We ran r2SCAN+rVV10 on the reaction Hf-O + NH3 → Hf-NH2 + H-O of one molecule with one Hf-O bond in non-crystalline Hf<sub>2</sub>Si<sub>2</sub>O<sub>5</sub>N<sub>2</sub> (at one 1.89 Å bond picked as typical, with the attacked Hf bonded to 3 O and 2 N, and the leaving O to 1 Si and 1 Hf at an angle of 157° to the bond, with the molecule beside it, before it reacts) (remark: a learned potential made the glass) and found that its Bader atomic charge Q of the attacked hafnium centre is 2.55 e, its AIM charge on the departing oxygen atom is -1.45 e, its AIM charge on the nitrogen atom from the reactant molecule is -1.24 e and its Bader charge of the transferred hydrogen is 0.44 e.